## LaSc2Pd3 in P4/mmm, No. 123
r2SCAN meta-GGA results
ωp: 4.88 eV
vF,rms: 4.66 ×10⁵ m/s
interconnect figure of merit ρλ: 10.5 ×10⁻¹⁶ Ω m²
ωp,min: 3.42 eV
largest principal plasma frequency: 5.47 eV
ρλ product along the best axis: 8.89 ×10⁻¹⁶ Ω m²